Calculated properties

* trigonal PdPo$_{2}$ in P$\bar{3}$m1, No. 164: GGA-PBE net moment 0.0 μB per atom
* orthorhombic ErPO$_{4}$ in Cmcm, No. 63: r²SCAN (remark: 4f moments left out) net moment 0.0 μB per atom
* orthorhombic Na$_{2}$BiSbS$_{4}$ in Ccc2, No. 37: r²SCAN net moment 0.0 μB per atom
* monoclinic Ti$_{2}$GeO$_{6}$ in C2/m, No. 12: r²SCAN net moment 0.0 μB per atom
* defect chalcopyrite CdAl2S4 in I-4: r²SCAN net moment 0.0 μB per atom
* tetragonal LiBe$_{2}$B$_{2}$ in I4$_{1}$/amd, No. 141: GGA-PBEsol net moment 0.0 μB per atom
* monoclinic NaLi$_{4}$ReO$_{6}$ in C2, No. 5: r²SCAN net moment 0.0 μB per atom
* rhombohedral Pd$_{3}$Sn$_{2}$Se$_{2}$ in R$\bar{3}$m, No. 166: GGA-PBEsol net moment 0.0 μB per atom